First-principles data

formula	case	theory	remark	result
hydroxylated monoclinic HfO2 (-111) facet with 2.3 terminal OH and 2.3 μ-OH groups per nm²	surface O atom (bonded to 2 Hf, and to Ga of the adsorbate; 0.7 Å below the adsorbate-free surface's top heavy atom) beside the adsorbed product of the step O-H* + GaEt3 → O-GaEt2* + C2H6, 0.76 nm⁻² coverage	HSE06 ΔSCF on r²SCAN+rVV10 geometries	its lab check passed, but had no case like this; the product may have lower forms	O 1s binding energy (referenced to the vacuum level of the adsorbate-free surface, calibrated to one measured line) 534.99 eV; O 1s chemical shift referenced to the substrate's own O 1s line -0.20 eV
amorphous SiO2 with 2.1 OSiMe3 and 2.1 OH per nm²	O atom (in C3H6O; bonded to C, and to Si of the surface) of reacted acetone (turned into C4H9O (with CH3 from the slab, on Si)), coverage 0.69 per nm²	PBEsol ΔSCF on r²SCAN+rVV10 geometries	its lab check passed, but had no case like this; one small patch, and a learned potential made the glass; the surface is metastable, as it has a lower form; other products may be lower	O 1s binding energy (referenced to the vacuum level of the adsorbate-free surface, calibrated to one measured line) 536.52 eV; O 1s chemical shift referenced to the substrate's own O 1s line -1.02 eV
(0001) face of wurtzite-structure ZnO after hydroxylation, carrying 5.6 OH bridges per nm²	surface O atom (bonded to H and 2 Zn; donating an H bond to O; 0.2 Å above the adsorbate-free surface's top heavy atom) beside reacted iPrOH (split into C3H7O (on Zn) and H (on O)), 0.92 nm⁻² coverage	PBEsol ΔSCF on r²SCAN+rVV10 geometries	the slab has an unscreened polarization field; the slab's own field lowers the top's lines by roughly 0.2 eV against the substrate's; other products may be lower	O 1s binding energy (referenced to the vacuum level of the adsorbate-free surface, calibrated to one measured line) 533.57 eV; O 1s chemical shift referenced to the substrate's own O 1s line 0.04 eV
clean amorphous Al2O3	surface O atom (bonded to 2 Al, and to W of the adsorbate; 0.1 Å above the adsorbate-free surface's top heavy atom) beside intact adsorbed WF6, 0.90 nm⁻² coverage	r²SCAN ΔSCF on r²SCAN+rVV10 geometries	its lab check passed, but had no case like this; one small patch, and a learned potential made the glass; partly dissociated, with a bond stretched by over 18%; at best metastable, as a reacted form is lower	O 1s binding energy (referenced to the vacuum level of the adsorbate-free surface, calibrated to one measured line) 538.00 eV; O 1s chemical shift referenced to the substrate's own O 1s line 1.12 eV; initial-state term of ΔE_B(O 1s) relative to the substrate line 1.37 eV; O 1s core-level shift from the substrate line (final-state part only) -0.25 eV
hydroxylated monoclinic ZrO2(-111), with 4.5 bridging OH per nm²	O atom (bonded to S) of intact adsorbed MeSO3H, coverage 0.75 per nm²	PBEsol ΔSCF on r²SCAN+rVV10 geometries	its lab check passed, but had no case like this; at best metastable, as a reacted form is lower; a bond of the surface opens	O 1s binding energy (referenced to the vacuum level of the adsorbate-free surface, calibrated to one measured line) 537.01 eV; O 1s chemical shift referenced to the substrate's own O 1s line 2.18 eV
Cl-terminated Si(111) (one Cl per top-layer Si atom)	O atom (in H2O, which has no bond to the surface; bonded to 2 H) of reacted H2O2 (split into H2O (with no bond to the surface) and O (on Si)), 0.87 nm⁻² coverage	HSE06 ΔSCF on r²SCAN+rVV10 geometries	other products may be lower	O 1s binding energy (referenced to the vacuum level of the adsorbate-free surface, calibrated to one measured line) 537.96 eV